formula	space group	theory	permittivity at 633 nm (ε1)	permittivity at 633 nm (ε2)
Sc-Ni-Pt-Zn compound ScNiPtZn	I4̄m2	DFT-r2SCAN	-4.2	21